Computed values

With RPBE//rev-vdW-DF2, we obtain for hydrogen adatom on hydrogen-precovered molybdenum (321) (10.8 × 10¹⁴ preadsorbed atoms/cm²) (cell cross-section 1.67 nm^2) (remark: the same calculation in rev-vdW-DF2 missed its lab check on clean surfaces) a formation energy relative to H2(g) of -0.25 eV. Calculations on wurtzite-type ZnO containing La at 4.17% of cation sites and charge-balancing cation vacancies at 2.08% of cation sites (fully relaxed, single Zn45La2O48 SQS, single domain) with HSE06 (remark: not checked against measurements) yield an elastic tensor component C11 of 189 GPa, an elastic tensor component C12 of 106 GPa, an elastic tensor component C13 of 93 GPa, an elastic tensor component C33 of 200 GPa and an elastic tensor component C44 of 40 GPa.